compound, symmetry, case, method, remark, result
BiRhI6, C2, -1.5% uniaxial strain along [100], r2SCAN+D3(BJ), -, maximum distance from I to its first-shell neighbors 3.050 Å; average lateral strain 0.378 %
Sn2In2CdMg3Sr2, C2, -, r2SCAN meta-GGA, -, longitudinal wave velocity of the polycrystalline aggregate 4.066 km s⁻¹; S-wave velocity of the polycrystalline material 2.437 km s⁻¹; Debye temperature from elastic wave velocities 265.1 K
YLu5O9, P3m1, -, r2SCAN meta-GGA, -, cell volume per atom 13 Å^3/atom
Hf3S4Te2, C2/m, -, DFT-LDA, doubtful: it includes the strain energy of another functional's geometry, E_form -1.3 eV per atom